* Y3Mg5 (Cmmm), (001) surface, ending in Y2Mg2 over YMg3 and, on the other side, ending in YMg3 over Y2Mg2: r²SCAN averaged surface energy E_surf 0.99 J/m2, mean tensile surface stress τ (in-plane average) 0.3 N/m
* monoclinic La6SiSe2S3(001) slab (C2/m, no. 12), outermost layer La, subsurface Se and, on the other side, outermost layer S, subsurface La and Se: r²SCAN+rVV10 averaged surface energy E_surf 1.26 J/m2, mean tensile surface stress τ (in-plane average) 0.3 N/m
* tetragonal Nb5Si3(101) slab (I4/mcm, no. 140), outermost layer a half-occupied layer of Nb, subsurface Si: r²SCAN averaged surface energy E_surf 2.67 J/m2, mean tensile surface stress τ (in-plane average) 2.2 N/m
* CsCl-type YAg(111) slab, outermost layer Ag, subsurface Y and, on the other side, outermost layer Y, subsurface Ag: r²SCAN averaged surface energy E_surf 1.18 J/m2, mean tensile surface stress τ (in-plane average) 1.0 N/m
* orthorhombic Y2IrPtSi4(011) slab (Amm2, no. 38), outermost layer a half-occupied layer of Y, subsurface Y, Si and Ir and, on the other side, outermost layer a half-occupied layer of Y, subsurface Si and Pt: r²SCAN averaged surface energy E_surf 1.62 J/m2, mean tensile surface stress τ (in-plane average) 1.8 N/m
* Fe7Ir (P4/mmm), (100) surface, ending in 4 Fe over Fe3Ir and, on the other side, ending in Fe3Ir over 4 Fe: r²SCAN averaged surface energy E_surf 2.53 J/m2, mean tensile surface stress τ (in-plane average) 2.0 N/m
* tetragonal Sc3CoIn2(100) slab (P4/mmm, no. 123), outermost layer 3 Sc, subsurface CoIn2 and, on the other side, outermost layer CoIn2, subsurface 3 Sc: r²SCAN averaged surface energy E_surf 1.61 J/m2, mean tensile surface stress τ (in-plane average) 0.9 N/m
* rhombohedral CaNbO3(10-11) slab (R3c, no. 161), outermost layer O, subsurface Nb, O and Ca and, on the other side, outermost layer O, subsurface Ca: r²SCAN averaged surface energy E_surf 1.55 J/m2, mean tensile surface stress τ (in-plane average) -0.4 N/m
* hexagonal ZrPtGa(10-10) slab (P-62c, no. 190), outermost layer a half-occupied layer of Ga, subsurface 2 Pt and, on the other side, outermost layer a half-occupied layer of Ga, subsurface Zr: r²SCAN averaged surface energy E_surf 2.04 J/m2, mean tensile surface stress τ (in-plane average) 1.5 N/m
* hexagonal Y3NiPt2Zn3(11-21) slab (P-62m, no. 189), outermost layer 2 Pt, subsurface 2 Y and, on the other side, outermost layer Zn, subsurface Ni: r²SCAN averaged surface energy E_surf 1.24 J/m2, mean tensile surface stress τ (in-plane average) 0.9 N/m
* rhombohedral Y2Rh3Ge(10-11) slab (R-3m, no. 166), outermost layer Rh, subsurface Y and, on the other side, outermost layer Y, subsurface Rh2Ge: r²SCAN averaged surface energy E_surf 1.74 J/m2, mean tensile surface stress τ (in-plane average) 3.0 N/m
* tetragonal CeRh2P2(001) slab (P4/nmm, no. 129), outermost layer a half-occupied layer of P, subsurface Ce and, on the other side, outermost layer a half-occupied layer of P, subsurface 2 Rh: r²SCAN averaged surface energy E_surf 1.53 J/m2, mean tensile surface stress τ (in-plane average) -0.2 N/m
* monoclinic RhSi3P3(100) slab (P21, no. 4), outermost layer Si2P, subsurface P and, on the other side, outermost layer Si, subsurface P, P, Si and Si: r²SCAN averaged surface energy E_surf 1.40 J/m2, mean tensile surface stress τ (in-plane average) -0.1 N/m
* orthorhombic La5Ge2C2(110) slab (Pbam, no. 55), outermost layer Ge, subsurface 2 La and, on the other side, outermost layer La, subsurface Ge: r²SCAN averaged surface energy E_surf 0.90 J/m2, mean tensile surface stress τ (in-plane average) 1.0 N/m
* tetragonal YCo2B2(001) slab (I4/mmm, no. 139), outermost layer Y, subsurface B and, on the other side, outermost layer B, subsurface 2 Co: r²SCAN averaged surface energy E_surf 2.02 J/m2, mean tensile surface stress τ (in-plane average) -0.2 N/m
* kappa-phase Zr9Mo4B(10-11) slab, outermost layer Mo, subsurface Zr and, on the other side, outermost layer Zr, subsurface 2 Mo: r²SCAN averaged surface energy E_surf 2.16 J/m2, mean tensile surface stress τ (in-plane average) 1.8 N/m
* orthorhombic Y2RuIrGa(011) slab (Imm2, no. 44), outermost layer a half-occupied layer of Ga, subsurface Ir and, on the other side, outermost layer a half-occupied layer of Ga, subsurface Ru: r²SCAN averaged surface energy E_surf 1.51 J/m2, mean tensile surface stress τ (in-plane average) 0.7 N/m
* orthorhombic SrIn(131) slab (Fdd2, no. 43), outermost layer a half-occupied layer of Sr, subsurface In, SrIn (out of SrIn2) and Sr2In and, on the other side, outermost layer Sr, subsurface In (out of SrIn2), In, a half-occupied layer of Sr and Sr: r²SCAN averaged surface energy E_surf 0.66 J/m2, mean tensile surface stress τ (in-plane average) 0.2 N/m
* hexagonal YZn5(10-10) slab (P6/mmm, no. 191), outermost layer YZn, subsurface Zn and, on the other side, outermost layer Zn, subsurface 2 Zn: r²SCAN averaged surface energy E_surf 1.33 J/m2, mean tensile surface stress τ (in-plane average) 1.0 N/m
* Y6AsO12 (R-3), (10-11) surface, ending in O over As and, on the other side, ending in O over Y: r²SCAN averaged surface energy E_surf 1.17 J/m2, mean tensile surface stress τ (in-plane average) -0.5 N/m
* Y2Rh2CuSi3 (Amm2), (001) surface, ending in Si over 2 Rh, Si, Y and Cu and, on the other side, ending in Y over Si and Cu: r²SCAN averaged surface energy E_surf 1.63 J/m2, mean tensile surface stress τ (in-plane average) 0.0 N/m
* cubic Co2HfGa(111) slab (Fm-3m, no. 225), outermost layer Hf, subsurface Co and, on the other side, outermost layer Co, subsurface Ga: r²SCAN averaged surface energy E_surf 2.49 J/m2, mean tensile surface stress τ (in-plane average) 3.2 N/m
* hexagonal YMn6Ge6(10-10) slab (P6/mmm, no. 191), outermost layer 2 Ge, subsurface 4 Mn and, on the other side, outermost layer YMn2Ge2, subsurface 2 Ge: r²SCAN averaged surface energy E_surf 1.35 J/m2, mean tensile surface stress τ (in-plane average) 0.1 N/m
* tetragonal Sc3Rh5B2(100) slab (P4/mbm, no. 127), outermost layer ScRh, subsurface Rh and, on the other side, outermost layer Rh, subsurface B: r²SCAN averaged surface energy E_surf 2.30 J/m2, mean tensile surface stress τ (in-plane average) 1.8 N/m
* V(PO4)F (C2/c), (111) surface, ending in O (out of OF) over PO and, on the other side, ending in OF over F (out of OF) and PO: r²SCAN+U averaged surface energy E_surf 0.79 J/m2, filled surface-state position with respect to the VB maximum 0.73 eV, mean tensile surface stress τ (in-plane average) 1.2 N/m
* rhombohedral Ti2AlN(0001) slab (R3m, no. 160), outermost layer Ti, subsurface N and, on the other side, outermost layer Al, subsurface Ti and N: r²SCAN averaged surface energy E_surf 2.26 J/m2, mean tensile surface stress τ (in-plane average) 1.3 N/m
* Zr3Al (Pm-3m), (100) surface, ending in ZrAl over 2 Zr and, on the other side, ending in 2 Zr over ZrAl: r²SCAN averaged surface energy E_surf 1.79 J/m2, mean tensile surface stress τ (in-plane average) 2.1 N/m
* hexagonal YMgAg(11-21) slab (P-62m, no. 189), outermost layer MgAg, subsurface Y and, on the other side, outermost layer 2 Ag, subsurface 2 Y: r²SCAN averaged surface energy E_surf 1.03 J/m2, mean tensile surface stress τ (in-plane average) 0.3 N/m
* tetragonal Pd2Pt2SeS3(001) slab (P-4m2, no. 115), outermost layer Pd, subsurface S and, on the other side, outermost layer Se, subsurface Pd: r²SCAN averaged surface energy E_surf 0.99 J/m2, mean tensile surface stress τ (in-plane average) 0.5 N/m
* orthorhombic Ca2Pd2Ag(101) slab (Immm, no. 71), outermost layer Ag, subsurface Ca and, on the other side, outermost layer Ca, subsurface 2 Pd: r²SCAN averaged surface energy E_surf 0.99 J/m2, mean tensile surface stress τ (in-plane average) 1.3 N/m
* orthorhombic Fe3Ni2Pd(010) slab (Cmmm, no. 65), outermost layer FeNi, subsurface FeNi and, on the other side, outermost layer FePd, subsurface FeNi: r²SCAN averaged surface energy E_surf 2.21 J/m2, mean tensile surface stress τ (in-plane average) 1.7 N/m
* monoclinic Cu2GaSe2S(110) slab (Cc, no. 9), outermost layer Cu, subsurface S and, on the other side, outermost layer Se, subsurface Cu: r²SCAN averaged surface energy E_surf 0.50 J/m2, mean tensile surface stress τ (in-plane average) 0.0 N/m